Within WC, the (001) surface of Ti8Zn (space group I4/mmm) (7.8 Å film) is found to have an electron work function of 3.05 eV.

The (100) surface of Hf2Ga5 (space group P4/mbm) (14.0 Å film) was studied in LDA, where its electron work function equals 4.21 eV.

An ultrathin sheet of In2SSe2 (space group No. 12) (1 layer) was studied in rVV10, where its effective mass of electrons equals 0.20 mₑ.

An ultrathin sheet of arsenic triselenide (As2Se3) (space group No. 164) (1 layer) was studied in HSE06+D3, where its CBM depth below vacuum equals 4.44 eV.

Within SevenNet-l3i5 (machine-learned potential), neutral V(Zn) (12-fold site) in ScZn2 (space group No. 194) (36-atom cell, Zn-rich) is found to have a defect formation enthalpy ΔH_f of 1.07 eV.

La2RhAs2 (space group P63/mmc) was studied in HSE, where its density of states within about 0.2 eV of the Fermi energy equals 0.454 states/eV per atom.

Neutral Mg(Sn) (site 1 of 2) in Mg5AgSn4 (space group No. 123) (40-atom cell, from the pure elements) was studied in PBEsol+D3(BJ) (remark: doubtful: it includes the strain energy of another functional's geometry), where its defect formation enthalpy ΔH_f equals 0.31 eV.

An ultrathin sheet of CrSeI (space group No. 11) (1 layer) was studied in HSE12s, where its computed energy gap equals 1.62 eV.

Within r²SCAN, Cu2HgSiSe2Te2(110) surface (space group No. 42) (11.8 Å film) is found to have a computed energy gap of 0.00 eV.

Within AM05, neutral Au(Ag) (site 3 of 3) in Au4Ag3Bi (space group No. 51) (32-atom cell, from the pure elements) (remark: doubtful: it includes the strain energy of another functional's geometry) is found to have a defect formation enthalpy ΔH_f of 0.08 eV.

Within r²SCAN, Y2Rh2Zn(010) surface (space group No. 71) (11.6 Å film) is found to have an electron work function of 3.44 eV.

Neutral V(Ni) in NiCu2Si (space group No. 119) (32-atom cell) was studied in LDA, where its density of states within about 0.4 eV of the Fermi energy equals 0.407 states/eV per atom.